Computed values

We ran r2SCAN+rVV10 on rev-vdW-DF2 geometries on an ordered monolayer of the phosphonic acid C12H11O3P (R-PO(OH)2 → RPO3H* + ½ H2, R = biphenyl-4-yl) on bare Cu(100) (5.26 molecules per nm², 2 per cell) (remark: this kind of calculation missed its lab check; such changes were mostly too negative; a proton has passed between the heads, so the equation gives their average form) and found that its WF shift vs. uncoated substrate is -1.69 eV.

We ran BEEF-vdW on rev-vdW-DF2 geometries on an ordered monolayer of the sulfonic acid C8H18O3S (R-SO3H → RSO3* + H*, R = octyl, H* on a surface anion) on bare Cu2O(111) surface (3.23 × 10¹⁴ molecules/cm², 1 per cell) (remark: this kind of calculation missed its lab check; such changes were mostly too negative; a non-stoichiometric surface may be more stable; includes a rearrangement of the surface) and found that its coating-induced work function change Δφ from the vacuum level shift under flat-band conditions is -0.66 eV.

When an ordered monolayer of the amine C18H39N (R-NH2 → RNH2*, R = octadecyl) on bare TiN(100) surface (3.2 × 10¹⁴ molecules/cm², 2 per cell) is calculated with r2SCAN+rVV10 on rev-vdW-DF2 geometries (remark: this kind of calculation missed its lab check; such changes were mostly too negative), the WF shift vs. uncoated substrate is -1.59 eV.

We ran rev-vdW-DF2 on an ordered monolayer of the alcohol C8H18O (R-OH → RO* + H*, R = octyl, H* on a surface anion) on clean (001) surface of monoclinic WO3 (1.84 × 10¹⁴ molecules/cm², 1 per cell) (remark: this kind of calculation missed its lab check; such changes were mostly too negative; protons moved, so the layer isn't quite the equation's product) and found that its coating-induced work function change Δφ from the vacuum level shift under flat-band conditions is -1.15 eV.

We ran BEEF-vdW on rev-vdW-DF2 geometries on an ordered monolayer of the thiol C4H10S (R-SH → RS* + H*, R = butyl, H* on a surface anion) on clean (001) surface of monoclinic HfO2 (2.53 × 10¹⁴ molecules/cm², 2 per cell) (remark: this kind of calculation missed its lab check; such changes were mostly too negative) and found that its coating-induced work function change Δφ from the vacuum level shift under flat-band conditions is -0.96 eV.

We ran BEEF-vdW on rev-vdW-DF2 geometries on an ordered monolayer of the alkyne C10H18 (Si-H* + R-C≡CH → Si-CH=CHR*, R = octyl) on Si(111) surface whose outermost atoms are each bonded to one terminal H (5.21 × 10¹⁴ molecules/cm², 2 per cell) (remark: this kind of calculation missed its lab check; such changes were mostly too negative) and found that its coating-induced work function change Δφ from the vacuum level shift under flat-band conditions is -1.15 eV.

We ran r2SCAN+rVV10 on rev-vdW-DF2 geometries on an ordered monolayer of the thiol C11H25NS (R-SH → RS* + ½ H2, R = 11-aminoundecyl) on bare Ru(0001) (3.97 molecules per nm², 1 per cell) (remark: this kind of calculation missed its lab check; such changes were mostly too negative) and found that its WF shift vs. uncoated substrate is -3.17 eV.

When an ordered monolayer of the silanetriol C12H28O3Si (O-H* + R-Si(OH)3 → O-Si(OH)2R* + H2O, R = dodecyl) on silanol-terminated alpha-quartz SiO2(0001) (9.7 OH nm⁻², all geminal) (4.87 × 10¹⁴ molecules/cm², 1 per cell) is calculated with BEEF-vdW on rev-vdW-DF2 geometries (remark: this kind of calculation missed its lab check; such changes were mostly too negative; the silanes aren't cross-linked; includes a rearrangement of the surface), the coating-induced work function change Δφ from the vacuum level shift under flat-band conditions is -1.53 eV.

We ran BEEF-vdW on rev-vdW-DF2 geometries on an ordered monolayer of the phosphonic acid C12H27O3P (R-PO(OH)2 → RPO3* + H2, R = dodecyl) on bare Ta(110) (4.35 molecules per nm², 1 per cell) (remark: this kind of calculation missed its lab check; such changes were mostly too negative) and found that its WF shift vs. uncoated substrate is -2.05 eV.

We ran r2SCAN+rVV10 on rev-vdW-DF2 geometries on an ordered monolayer of the phosphonic acid C4H11O3P (R-PO(OH)2 → RPO3H* + ½ H2, R = butyl) on bare Au(111) (3.43 molecules per nm², 1 per cell) (remark: this kind of calculation missed its lab check; such changes were mostly too negative; without the herringbone reconstruction) and found that its WF shift vs. uncoated substrate is -0.67 eV.

We ran rev-vdW-DF2 on an ordered monolayer of the phosphonic acid C11H25O3P (R-PO(OH)2 → RPO3H* + H*, R = undecyl, H* on a surface anion) on clean (-111) surface of monoclinic ZrO2 (4.51 × 10¹⁴ molecules/cm², 2 per cell) (remark: this kind of calculation missed its lab check; such changes were mostly too negative; a proton has passed between the heads, so the equation gives their average form) and found that its coating-induced work function change Δφ from the vacuum level shift under flat-band conditions is -0.83 eV.

We ran optB88-vdW on rev-vdW-DF2 geometries on an ordered monolayer of the aminosilane C14H16F17NSi (O-H* + R-SiMe2(NMe2) → O-SiMe2R* + HNMe2, R = 1H,1H,2H,2H-perfluorodecyl) on hydroxyl-terminated α-Al2O3(0001) (bridging OH, 15.3 nm⁻²) (3.41 × 10¹⁴ molecules/cm², 2 per cell) (remark: this kind of calculation missed its lab check; such changes were mostly too negative) and found that its coating-induced work function change Δφ from the vacuum level shift under flat-band conditions is 2.35 eV.

When an ordered monolayer of the thiol C11H24OS (R-SH → RS* + ½ H2, R = 11-hydroxyundecyl) on clean Co(0001) (3.81 × 10¹⁴ molecules/cm², 1 per cell) is calculated with rev-vdW-DF2 (remark: this kind of calculation missed its lab check; such changes were mostly too negative), the WF shift vs. uncoated substrate is -2.70 eV.

When an ordered monolayer of the sulfonic acid C12H26O3S (R-SO3H → RSO3* + ½ H2, R = dodecyl) on bare W(110) (4.72 molecules per nm², 1 per cell) is calculated with BEEF-vdW on rev-vdW-DF2 geometries (remark: this kind of calculation missed its lab check; such changes were mostly too negative), the WF shift vs. uncoated substrate is -3.34 eV.

When an ordered monolayer of the thiol C11H22S (R-SH → RS* + H*, R = undec-10-enyl, H* on a surface anion) on TiO2(101) (anatase, clean surface) (5.17 × 10¹⁴ molecules/cm², 2 per cell) is calculated with BEEF-vdW on rev-vdW-DF2 geometries (remark: this kind of calculation missed its lab check; such changes were mostly too negative; protons moved, so the layer isn't quite the equation's product), the coating-induced work function change Δφ from the vacuum level shift under flat-band conditions is -1.01 eV.

When an ordered monolayer of the thiol C4H10S (R-SH → RS* + ½ H2, R = butyl) on clean Mo(110) (3.58 × 10¹⁴ molecules/cm², 1 per cell) is calculated with BEEF-vdW on rev-vdW-DF2 geometries (remark: this kind of calculation missed its lab check; such changes were mostly too negative), the WF shift vs. uncoated substrate is -1.41 eV.

We ran optB88-vdW on rev-vdW-DF2 geometries on an ordered monolayer of the phosphonic acid C12H27O3P (R-PO(OH)2 → RPO3H* + H*, R = dodecyl, H* on a surface anion) on bare wurtzite ZnO(10-10) (2.39 molecules per nm², 2 per cell) (remark: this kind of calculation missed its lab check; such changes were mostly too negative) and found that its coating-induced work function change Δφ from the vacuum level shift under flat-band conditions is -0.46 eV.